Calculated properties

harmonic transition-state theory on r2SCAN+rVV10//rev-vdW-DF2 predicts that the reaction Rh(C2H4)2(Cp)* + H* → Rh(C2H4)2* + CpH* on Rh(100) (remark: the same calculation in rev-vdW-DF2 missed its lab check on barriers; an adsorbate's ring lies on the surface, and has nearly left its metal; the path may rise further; the barrier may be far too high, as the path may not begin at the reactant's lowest pose; only an estimate, as no saddle converged) has a log10 of the forward reaction rate per site in s⁻¹ at unit coverages and 200 °C of 1.2, a log10 of the forward reaction rate per site in s⁻¹ at unit coverages and 300 °C of 3.1 and a log10 of the forward reaction rate per site in s⁻¹ at unit coverages and 400 °C of 4.5.
rev-vdW-DF2 gives the first-order saddle point for N diffusion into the stepped Mo(321) surface (5.4 N nm⁻² adsorbed layer with 3 atoms per cell, most weakly bound atom, between its lowest-energy site at depth 0 to 2.15 Å and that at depth 2.15 to 4.3 Å, other atoms of the layer left on the surface) a wavenumber ν̃ of the lower of two localised N modes across the path in a static lattice of 563 1/cm and a N vib. freq. (fixed host, higher of 2 modes ⊥ to path) of 665 1/cm.
r2SCAN gives the Al(Hf)-W(Hf) complex in baddeleyite-type hafnium(IV) oxide (in the q = +1 charge state) a Bader effective charge of an individual O atom at a distance of 1.0 Å from the defect center of -1.24 e, a Bader effective charge of an individual O atom at a distance of 1.7 Å from the defect center of -1.17 e, a Bader effective charge of an individual O atom at a distance of 2.3 Å from the defect center of -1.43 e, a Bader effective charge of an individual O atom at a distance of 2.5 Å from the defect center of -1.16 e, a Bader effective charge of an individual O atom at a distance of 2.6 Å from the defect center of -1.43 e and an O QTAIM charge (single atom, 2.9 Å from the defect centre, lower-valued of 2 site types there) of -1.39 e.
r2SCAN on HSE06 geometries predicts that In on Sn's site next to In on Sn's site in rutile SnO2 in P42/mnm (charge -1, spin 1/2, about Cs symmetry, nucleus: Sn with 6 O at 2.05 to 2.08 Å, 4.76 Å from the atom with the most spin, mean of 2 alike) (remark: the isotropic part lacks core polarization) has a ¹¹⁹Sn isotropic hyperfine parameter of 27.8 MHz and a ¹¹⁹Sn dipolar hyperfine coupling T (A∥ = a_iso + 2T) of -0.64 MHz.
rev-vdW-DF2//r2SCAN+rVV10 predicts that the reaction Si-H* + VCl4 → Si-VCl3* + HCl (ligand exchange on a hydrogen-ended surface) on H-saturated Si(100)-(2×1) dimer surface, one H per dimer atom (surface cell area 1.18 nm²) (remark: not checked against measurements) has an activation barrier from the adsorbed state of 1.17 eV, a transition-state energy relative to the separated reactants of 0.80 eV, a reverse barrier height with respect to the products in their adsorbed state of 0.33 eV and an overall activation energy, largest rise from any state to a later one, with desorption included of 1.17 eV.
r2SCAN ΔSCF on r2SCAN+rVV10 geometries gives a C atom (bonded to H and 2 C, and to Ir of the surface; one of 3 alike) of intact adsorbed HfCp(NMe2)3 on bare (111)-oriented iridium surface (adsorbed at a surface density of 0.98 × 10¹⁴ per cm²) (remark: not checked against measurements; partly dissociated, with a bond stretched by over 18%) a core-level C 1s binding-energy shift (relative to C bonded to H, 2 C and Hf in gaseous HfCp(NMe2)3, after adding the adsorbate-free surface's work function) of -0.75 eV, an initial-state part of the C 1s shift (relative to C bonded to H, 2 C and Hf in gaseous HfCp(NMe2)3, after adding the adsorbate-free surface's work function) of 1.79 eV and a final-state (screening) part of the C 1s shift (relative to C bonded to H, 2 C and Hf in gaseous HfCp(NMe2)3, after adding the adsorbate-free surface's work function) of -2.54 eV.
HISS gives a Si dangling bond back-bonded to three N atoms near the interface of Si3N4 on the polar faces of Al0.25Ga0.75N (5.1 Å into the amorphous Si3N4 from interface 2, the N face, (000-1), of Al0.25Ga0.75N against Si3N4, total charge 0, reaction: among the atoms of Si-H + NH3, a step that breaks Si-H, Si-H and N-H and forms Si-H, Si-H and H-N) (remark: one path at one site in one model; a more direct path may be much lower; not checked against measurements) an E_TS − E_IS of 1.81 eV and a reverse activation energy of 1.81 eV.
DD-PBE0 on HSE06 geometries gives the As(Si)-Zr(Si) complex in alpha-quartz silicon(IV) oxide (charge 0, spin 1/2, about C1 symmetry, nucleus: Si with 4 O at 1.61 to 1.63 Å, 3.11 Å from the atom with the most spin) (remark: this charge is never the stable one) a Voronoi spin population of the atom of 0.008 electrons.
PBEsol on HSE06 geometries predicts that the C(N)-V(N) complex in c-boron nitride (charge -1, spin 1/2, about Cs symmetry, nucleus: B with 3 N at 1.53 to 1.60 Å, with the most spin) has a ¹¹B isotropic HFCC of 161 MHz, an A_dip(¹¹B) (A∥ = A_iso + 2A_dip) of 17.9 MHz and a Voronoi spin population of the atom of 0.259 electrons.
HSE06 on r2SCAN geometries gives a Zn atom (bonded to 4 O; 3.07 Å from the defect) at an O vacancy holding one H (charge -1; as H on metal; the missing O was bonded to 1 In and 3 Zn; nearest metals Zn at 1.5 Å, Zn at 1.9 Å, In at 2.2 Å, Zn at 2.7 Å and Zn at 2.9 Å) in a-In-Zn-O (cation ratio In:Zn = 1:3) (remark: such values missed their lab check; a learned potential made the glass; it may ionize in a larger cell; metals trap two of the electrons, and in HSE06 such forms are almost never as stable as charge +1) a ⁶⁷Zn quadrupole coupling constant (C_Q) of 16.9 MHz.
harmonic transition-state theory on r2SCAN+rVV10//rev-vdW-DF2 predicts that H2* → 2 H* on Si-terminated tetragonal WSi2(112) with 8.0 Cl atoms per nm² preadsorbed (1.24 nm² surface supercell) (remark: the same calculation in rev-vdW-DF2 missed its lab check on clean surfaces' barriers; the surface itself rearranges; the layer rearranges into a lower form than its reference; the layer has a lower arrangement that the search missed; may include a further rebuilding of the surface; the products may have a lower form, or attract; the saddle is mainly another motion than the bond's breaking) has a log10 of the reverse rate constant in s⁻¹ at 300 °C, per site at unit coverages of 9.2.
r2SCAN+rVV10 gives the reaction B-C + CH3OH → B-OCH3 + H-C of one molecule with one B-C bond in amorphous SiBCN with 8 at.% H (Si28B24N54C8H10 model) (at one representative 1.55 Å B–C bond, attacked B coordinated by 2 N and 1 C, leaving C by 2 B and 2 Si at 99°, 111° and 118° to that bond) (remark: this method missed its lab check on reaction energies; the glass is a bond-switching model; this glass's gap and easiest reactions may be those of defects) a reaction free energy (25 °C, 1 bar of each gas) of 0.58 eV, a reaction free energy (400 °C, 1 bar of each gas) of 1.30 eV and a reaction free energy (900 °C, 1 bar of each gas) of 2.22 eV.
r2SCAN + T-matrix predicts that C(Al) in alpha-aluminum(III) oxide in R-3c (in the q = -1 charge state) (remark: not checked against measurements; the defect's scattering is probably a little low; a charged defect's resonance can depend on the cell's size) has a ν_res, lowest resonant scattering frequency of phonons, sharp or broad, from phase shifts of 6.5 THz.
r2SCAN+rVV10 predicts that an α-PbO2-type TiO2 supercell of 16 formula units with 2 Ti replaced by Y and another 1 by Mo (most stable of the configurations tested, unstressed) (remark: this method missed its lab check; the rutile cell is partly reconstructed; the rutile cell can't hold a distortion that may lower it; the α-PbO2-type cell is partly reconstructed; these methods wrongly put other TiO2 phases below rutile; the α-PbO2-type cell's phonons weren't tested) has a total energy referenced to the rutile polymorph of -89.5 meV per formula unit.
LAK ΔSCF on r2SCAN geometries predicts that an O atom (of a hydroxyl; neighbours Zn at 2.06 Å (which has 5 O), Zn at 2.08 Å (4 O), Ga at 2.09 Å (5 O); H at 0.974 Å; 0.97 Å from the defect) at interstitial H (charge -1; as a hydroxyl; nearest metals Zn at 2.5 Å, Ga at 2.6 Å, Ga at 2.6 Å, Zn at 2.7 Å and Zn at 2.9 Å) in a-Ga-Zn-O (cation ratio Ga:Zn = 1:1) (remark: a learned potential made the glass; metals trap two of the electrons; without the cell's charged background, about 0.2 eV higher per unit of positive charge) has an O 1s core-level binding energy shift relative to the O average in the defect-free film of 0.83 eV.
rev-vdW-DF2//r2SCAN+rVV10 gives the reaction Al(py)* + pyridine(g) → Al(py)2* (py = pyridine) at a top Al atom (originally bonded to 5 F) on non-crystalline AlF3 (surface unit cell of 1.39 nm²) (remark: not checked against measurements; a state may be metastable; one site of one small amorphous model) a ΔE of ligand uptake of -1.50 eV.
r2SCAN on r2SCAN+rVV10 geometries predicts that a surface Cu atom (bonded to O, and to O of the adsorbate; 0.6 Å below the adsorbate-free surface's top heavy atom) beside intact adsorbed acetylacetone (enol) on bare Cu2O(111) (coverage 0.81 per nm²) (remark: another termination may be more stable; the surface is metastable, as it has a lower form; includes a rearrangement of the slab) has a Cu Bader charge (ground state) of 0.58 e and a QTAIM charge of Cu in the presence of the core hole, including the hole's charge of 1.14 e.
ωB97M-V/SMD//B3LYP-D4 predicts that HCl-assisted H2O2 oxidation of the Si–H bond in SiH2(SiH3)-H in water (Si cluster model) (+3 explicit H2O, [preassociated etchant] = 1 M, one-step oxidation) (remark: this method missed its lab check; probably too high, as this functional overestimates saddles with a long O-O bond) has an electronic energy of the transition state relative to the separated reactants (Si-O forms, H-O forms, Si-H breaks, O-O breaks and H transfer) of 106.6 kJ/mol.
r2SCAN gives polar orthorhombic (Pca21) Hf0.5Zr0.5O2 with La on 3.12% of the cation sites and F on 1.56% of the anion sites (stress-free, one quasi-random Zr16Hf15LaO63F cell, uniform polarization reversal with the polar and spacer layers swapping roles) (remark: not checked against measurements) an E_reversed − E_initial (dopants fixed in place) of 14.1 meV per formula unit and a ferroelectric polarization P_s along c, half of the total reversal 2P_s of 49.7 μC/cm².
HSE06 + one-dimensional multiphonon theory gives Zn(Ti) in rutile titanium(IV) oxide in P42/mnm (spin-polarized, total moment 1 μB at charge state -1 and 0 μB at charge state -2) (remark: one charge is never the lowest (negative U); depends on the cell's size; the host also self-traps holes; from an extrapolated curve; other routes probably dominate; such values missed their lab check badly, and real capture can be far faster) a hole-capture cross section of the -2 charge state at 300 K, direct multiphonon process of 1.1e-16 cm², a hole-capture cross section of the -2 charge state at 150 K, direct multiphonon process of 2.6e-18 cm², a hole-capture cross section of the -2 charge state at 450 K, direct multiphonon process of 6e-16 cm², a nonradiative hole capture coefficient at 300 K, direct multiphonon emission, for a centre initially in charge state -2 of 8.2e-10 cm³/s and an E_a(σ_p) near 300 K, q = -2 before capture of 0.12 eV.
r2SCAN + Boltzmann transport gives monoclinic CoGe in C2/m (remark: this method missed its lab check) an electron–phonon-limited resistivity ρ_xx(373 K) along a of 65.4 μΩ·cm, a ρ_yy at 373 K (phonon-limited, along b) of 8.00 μΩ·cm, a phonon-limited ρ_zz at T = 373 K of 47.0 μΩ·cm, a xz element of the intrinsic (phonon) resistivity tensor at 373 K of 0.877 μΩ·cm and a direction-averaged phonon-limited resistivity at 373 K of 18.6 μΩ·cm.
rev-vdW-DF2 predicts that the decomposition of surface-bound CH2CHCH2O to surface-bound CH2CHCHO and hydrogen adatom on Ni(111) (remark: not checked against measurements) has a reaction energy at infinite separation of the adsorbed species of -0.44 eV.
HSE06 gives the P(Si)-Ti(Si) complex in beta-trisilicon tetranitride (most stable geometry for each charge state) (remark: not checked against measurements) an ε(1+/0) − E_v of 2.84 eV, a pressure coefficient of the energy separation from the VBM up to the (+1/0) level of 15 meV/GPa and a pressure coefficient of E_C − ε(+1/0) of -1 meV/GPa.
r2SCAN predicts that Ar(i) in zirconium disilicide in Cmcm (energetically most favorable site, Ar dislodges Si and takes its place, 2 Zr and 7 Si around Ar, host Si moved off regular sites) has a smallest ħω of the three localized Ar modes in a rigid host lattice of 20 meV, an energy quantum of the second-highest of the three localised argon vibrations with the host held fixed of 23 meV and a ħω_max of the three Ar modes (fixed host) of 44 meV.
HSE06 on r2SCAN geometries gives an O atom (bonded to 3 Ga; 2.52 Å from the defect) at interstitial H (charge +1; as a hydroxyl; nearest metals Ga at 2.3 Å, In at 2.4 Å, Ga at 2.5 Å, In at 2.7 Å and Ga at 2.8 Å) in a-In-Ga-O (cation ratio In:Ga = 1:5) (remark: such values missed their lab check; a learned potential made the glass) a ¹⁷O quadrupolar coupling constant C_Q of 4.69 MHz.
LAK on r2SCAN geometries predicts that an O atom (bonded to 1 In and 3 Ga; 3.86 Å from the defect) at interstitial H (charge +1; as a hydroxyl; nearest metals Ga at 2.2 Å, Ga at 2.4 Å, Ga at 2.7 Å, Ga at 2.7 Å and Ga at 2.8 Å) in a-In-Ga-O (cation ratio In:Ga = 1:2) (remark: such values missed their lab check; a learned potential made the glass; includes a lasting rearrangement of the glass) has a ¹⁷O quadrupolar coupling constant C_Q of -2.27 MHz.
r2SCAN predicts that an O atom (bonded to 3 Ga and 1 Zn; to 2 Ga and 2 Zn without the defect; 2.72 Å from the defect) at an O vacancy holding one H (charge +1; as H on metal; the missing O was bonded to 2 Ga and 2 Zn; nearest metals Ga at 2.2 Å, Zn at 2.4 Å, Ga at 2.4 Å, Zn at 2.6 Å and Ga at 3.5 Å) in a-Ga-Zn-O (cation ratio Ga:Zn = 2:1) (remark: not checked against measurements; a learned potential made the glass; without the cell's charged background, about 0.2 eV higher per unit of positive charge; with the core hole its sign may differ) has an initial-state contribution to the O 1s binding energy shift from the average over O atoms in the defect-free film of -0.38 eV and a ΔE_B(O 1s, initial state) with respect to the same site in the defect-free cell of -0.12 eV.
r2SCAN gives an O atom (bonded to 2 In and 1 Zn; 3.33 Å from the defect) at an O vacancy (charge +2; the missing O was bonded to 4 Zn; nearest metals Zn at 2.5 Å, Zn at 2.6 Å, Zn at 2.6 Å, Zn at 2.9 Å and Zn at 3.0 Å) in In-Ga-Zn oxide (amorphous, 5:1:6 metal atomic ratio) (remark: such values missed their lab check; a learned potential made the glass) a ¹⁷O quadrupolar coupling constant C_Q of 4.85 MHz and an EFG tensor asymmetry of 0.87.
r2SCAN predicts that an O atom (bonded to 1 In, 1 Ga and 1 Zn; 3.76 Å from the defect) at an O vacancy holding one H (charge -1; as H on metal; the missing O was bonded to 3 In and 1 Zn; nearest metals In at 1.8 Å, In at 2.1 Å, Zn at 2.2 Å, In at 2.3 Å and Ga at 3.2 Å) in In-Ga-Zn oxide (amorphous, 2:1:1 metal atomic ratio) (remark: such values missed their lab check; a learned potential made the glass; it may ionize in a larger cell; metals trap two of the electrons, and in HSE06 such forms are almost never as stable as charge +1; the sign means little, as η is near 1) has a ¹⁷O quadrupolar coupling constant C_Q of 4.80 MHz and an EFG tensor asymmetry of 0.93.
rev-vdW-DF2//r2SCAN+rVV10 gives SiH2Cl2 adsorbed on fluorinated bixbyite In2O3(111), with 10.1 F per nm² (coverage 0.56 per nm², reacted: split into SiH2FCl (with F from the surface, unbound) and Cl (on In), 1 Si-Cl bond opened) (remark: not checked against measurements; one of several forms of this termination; other products may be lower) a reactive adsorption energy from the gas (negative if exothermic) of -1.24 eV.
r2SCAN predicts that Cd(B) in Al7BN8 in Cm (alloy with ordered site occupancies) has a Bader charge of the Cd atom in charge state 0 of 1.02 e and a Bader charge of the Cd atom in charge state -1 of 0.98 e.
r2SCAN gives Ge_i near the HfO2/SiO2/Si0.75Ge0.25(001) interface (Si0.75Ge0.25 strained to Si) (1.4 Å into the amorphous SiO2 from interface 4, the lower (001) face of Si0.75Ge0.25 against SiO2, bonded to 3 O at charge +2, bonded to 1 H + 1 O + 2 Si at charge 0, Fermi level at the VBM of Si0.75Ge0.25, against Ge) (remark: one site in one model; the defect moves or rebonds away from this site; not converged with the cell's size; not checked against measurements) a formation energy, charge state 0 of 0.54 eV.